When K1 Rh1 Te2 (space group No. 164) is calculated with DFT (r2SCAN), the directionally averaged hole effective mass (harmonic mean) is 0.652 m0.